## tetragonal LaNbO8Si2 (I-4m2, No. 119)
PET-OMat-S (machine-learned potential) results
elastic constant C44: 51.61 GPa
Poisson's ratio (Hill average): 0.340
longitudinal speed of sound in a polycrystal: 7.269 km/s
transverse speed of sound in a polycrystal: 3.580 km/s
elastic Debye temperature: 519.9 K

## tetragonal FH3K4 (I4/mmm, No. 139)
PET-MAD-S 1.6 (machine-learned potential) results
elastic constant C44: 10.20 GPa
Poisson's ratio (Hill average): 0.207
longitudinal speed of sound in a polycrystal: 4.523 km/s
transverse speed of sound in a polycrystal: 2.749 km/s
elastic Debye temperature: 327.1 K

## tetragonal GeMg2Pt4Zr (P4/mmm, No. 123)
SevenNet-0 (machine-learned potential) results
remark: doubtful: the cell is unstable against strain in DFT
elastic constant C44: 37.41 GPa
Poisson's ratio (Hill average): 0.440
longitudinal speed of sound in a polycrystal: 3.877 km/s
transverse speed of sound in a polycrystal: 1.273 km/s
elastic Debye temperature: 169.2 K

## TiZn2Si (P4/mmm)
PET-OMat-S (machine-learned potential) results
elastic constant C44: 73.05 GPa
Poisson's ratio (Hill average): 0.254
longitudinal speed of sound in a polycrystal: 5.822 km/s
transverse speed of sound in a polycrystal: 3.344 km/s
elastic Debye temperature: 454.6 K

## rhombohedral Lu2MgO6Si (R-3, No. 148)
MACE-MPA-0 (machine-learned potential) results
elastic constant C44: 54.87 GPa
Poisson's ratio (Hill average): 0.240
longitudinal speed of sound in a polycrystal: 5.077 km/s
transverse speed of sound in a polycrystal: 2.970 km/s
elastic Debye temperature: 448.1 K

## tetragonal Sb2Si2TaV (P4mm, No. 99)
PET-OMat-S (machine-learned potential) results
elastic constant C44: 107.5 GPa
Poisson's ratio (Hill average): 0.207
longitudinal speed of sound in a polycrystal: 5.665 km/s
transverse speed of sound in a polycrystal: 3.443 km/s
elastic Debye temperature: 435.9 K

## trigonal AlAsGaSb (P3m1, No. 156)
PET-OMAD-S (machine-learned potential) results
elastic constant C44: 25.36 GPa
Poisson's ratio (Hill average): 0.272
Vickers hardness (empirical estimate): 4.510 GPa
longitudinal speed of sound in a polycrystal: 4.476 km/s
transverse speed of sound in a polycrystal: 2.506 km/s
elastic Debye temperature: 281.7 K

## tetragonal MgSbTa (P4/nmm, No. 129)
PET-OMAD-S (machine-learned potential) results
remark: doubtful: the cell is unstable against strain in DFT
elastic constant C44: 32.76 GPa
Poisson's ratio (Hill average): 0.350

## trigonal GaInSb2 (P3m1, No. 156)
PBEsol results
elastic constant C44: 19.85 GPa
Poisson's ratio (Hill average): 0.277
Vickers hardness (empirical estimate): 3.647 GPa
longitudinal speed of sound in a polycrystal: 3.727 km/s
transverse speed of sound in a polycrystal: 2.071 km/s
elastic Debye temperature: 217.3 K

## hexagonal HfS2Te2W (P-6m2, No. 187)
vdW-DF2 results
elastic constant C44: 5.25 GPa
Poisson's ratio (Hill average): 0.285

## Nb4Pt (I4/m)
PET-OMat-S (machine-learned potential) results
elastic constant C44: 53.82 GPa
highest zone-centre vibration of the computed cell: 240.2 cm⁻¹
Poisson's ratio (Hill average): 0.358
longitudinal speed of sound in a polycrystal: 4.982 km/s
transverse speed of sound in a polycrystal: 2.341 km/s
elastic Debye temperature: 300.9 K

## BeZn2S3 (R3m)
PET-OMat-S+D3(BJ) (machine-learned potential) results
elastic constant C44: 33.33 GPa
Poisson's ratio (Hill average): 0.292
longitudinal speed of sound in a polycrystal: 5.992 km/s
transverse speed of sound in a polycrystal: 3.245 km/s
elastic Debye temperature: 414.5 K

## rhombohedral Ag6F8Sr (R-3, No. 148)
PET-MAD-S 1.6 (machine-learned potential) results
elastic constant C44: 26.57 GPa
Poisson's ratio (Hill average): 0.418
longitudinal speed of sound in a polycrystal: 3.491 km/s
transverse speed of sound in a polycrystal: 1.307 km/s
elastic Debye temperature: 176.8 K

## RbIrSe2 (R3m)
PET-OMat-S (machine-learned potential) results
elastic constant C44: 22.61 GPa
Poisson's ratio (Hill average): 0.266
longitudinal speed of sound in a polycrystal: 3.579 km/s
transverse speed of sound in a polycrystal: 2.022 km/s
elastic Debye temperature: 229.3 K

## tetragonal HfNiPtSi2 (I-4m2, No. 119)
PET-OMat-S (machine-learned potential) results
elastic constant C44: 66.30 GPa
Poisson's ratio (Hill average): 0.348

## trigonal Rb6SSeTe2 (P3, No. 143)
PET-MAD-S 1.6 (machine-learned potential) results
elastic constant C44: 10.24 GPa
Poisson's ratio (Hill average): 0.258
longitudinal speed of sound in a polycrystal: 2.772 km/s
transverse speed of sound in a polycrystal: 1.584 km/s
elastic Debye temperature: 151.7 K

## trigonal C4HfSnZr2 (P3m1, No. 156)
PET-OMAD-S (machine-learned potential) results
elastic constant C44: 37.32 GPa
Poisson's ratio (Hill average): 0.380
longitudinal speed of sound in a polycrystal: 5.424 km/s
transverse speed of sound in a polycrystal: 2.388 km/s
elastic Debye temperature: 318.7 K

## tetragonal AlPtRh2 (P4/mmm, No. 123)
PET-OMat-S (machine-learned potential) results
elastic constant C44: 129.0 GPa
Poisson's ratio (Hill average): 0.342
longitudinal speed of sound in a polycrystal: 5.021 km/s
transverse speed of sound in a polycrystal: 2.458 km/s
elastic Debye temperature: 338.3 K

## tetragonal AlCuMg2S4 (I-4, No. 82)
PET-OMAD-S (machine-learned potential) results
elastic constant C44: 34.61 GPa
Poisson's ratio (Hill average): 0.346
longitudinal speed of sound in a polycrystal: 6.066 km/s
transverse speed of sound in a polycrystal: 2.945 km/s
elastic Debye temperature: 361.9 K

## rhombohedral Al3In2N3P2 (R3m, No. 160)
PET-OMAD-S (machine-learned potential) results
elastic constant C44: 31.63 GPa
Poisson's ratio (Hill average): 0.340
Vickers hardness (empirical estimate): 5.995 GPa
longitudinal speed of sound in a polycrystal: 6.132 km/s
transverse speed of sound in a polycrystal: 3.019 km/s
elastic Debye temperature: 402.1 K

## cubic CuGaIrPd (F-43m, No. 216)
SOGGA results
elastic constant C44: 123.2 GPa
Poisson's ratio (Hill average): 0.349
longitudinal speed of sound in a polycrystal: 4.934 km/s
transverse speed of sound in a polycrystal: 2.374 km/s
elastic Debye temperature: 336.3 K

## tetragonal HfNbZn6 (P4/mmm, No. 123)
PET-OMat-S (machine-learned potential) results
elastic constant C44: 71.07 GPa
Poisson's ratio (Hill average): 0.299
longitudinal speed of sound in a polycrystal: 4.395 km/s
transverse speed of sound in a polycrystal: 2.353 km/s
elastic Debye temperature: 311.0 K

## cubic AlBaH6Na (F-43m, No. 216)
PBEsol results
elastic constant C44: 21.66 GPa
Poisson's ratio (Hill average): 0.229
longitudinal speed of sound in a polycrystal: 4.636 km/s
transverse speed of sound in a polycrystal: 2.749 km/s
elastic Debye temperature: 395.0 K

## rhombohedral AlGa2InSb4 (R3m, No. 160)
LDA results
elastic constant C44: 26.30 GPa
Poisson's ratio (Hill average): 0.269
Vickers hardness (empirical estimate): 4.342 GPa
longitudinal speed of sound in a polycrystal: 4.099 km/s
transverse speed of sound in a polycrystal: 2.303 km/s
elastic Debye temperature: 247.2 K

## tetragonal InSr3 (P4/mmm, No. 123)
PET-OMAD-S (machine-learned potential) results
elastic constant C44: 13.73 GPa
Poisson's ratio (Hill average): 0.247
longitudinal speed of sound in a polycrystal: 2.795 km/s
transverse speed of sound in a polycrystal: 1.620 km/s
elastic Debye temperature: 153.8 K

## tetragonal CsMg4P3 (P4/mmm, No. 123)
MACE-MPA-0 (machine-learned potential) results
elastic constant C44: 15.30 GPa
Poisson's ratio (Hill average): 0.188
longitudinal speed of sound in a polycrystal: 4.556 km/s
transverse speed of sound in a polycrystal: 2.823 km/s
elastic Debye temperature: 316.4 K

## rhombohedral CdF6Ru (R-3, No. 148)
SevenNet-l3i5 (machine-learned potential) results
elastic constant C44: 16.85 GPa
Poisson's ratio (Hill average): 0.241
longitudinal speed of sound in a polycrystal: 2.748 km/s
transverse speed of sound in a polycrystal: 1.606 km/s
elastic Debye temperature: 211.9 K

## rhombohedral CdHgSe5Zn3 (R3m, No. 160)
PET-OMAD-S (machine-learned potential) results
elastic constant C44: 18.67 GPa
Poisson's ratio (Hill average): 0.336
longitudinal speed of sound in a polycrystal: 3.718 km/s
transverse speed of sound in a polycrystal: 1.849 km/s
elastic Debye temperature: 212.0 K

## TlBr2I (P63/mmc)
PBEsol results
elastic constant C44: -0.41 GPa

## tetragonal AlHfSc2 (P4/mmm, No. 123)
PET-MAD-S 1.6 (machine-learned potential) results
elastic constant C44: 79.99 GPa
Poisson's ratio (Hill average): 0.215
longitudinal speed of sound in a polycrystal: 4.936 km/s
transverse speed of sound in a polycrystal: 2.974 km/s
elastic Debye temperature: 352.3 K

## HgSnN2 (I-42d)
PET-OMat-S (machine-learned potential) results
elastic constant C44: 63.15 GPa
Poisson's ratio (Hill average): 0.322
longitudinal speed of sound in a polycrystal: 4.375 km/s
transverse speed of sound in a polycrystal: 2.243 km/s
elastic Debye temperature: 292.8 K

## trigonal Cd4Hg2SSe5 (P3m1, No. 156)
Stillinger-Weber (force field) results
elastic constant C44: 24.93 GPa
Poisson's ratio (Hill average): 0.282
longitudinal speed of sound in a polycrystal: 3.760 km/s
transverse speed of sound in a polycrystal: 2.071 km/s
elastic Debye temperature: 228.1 K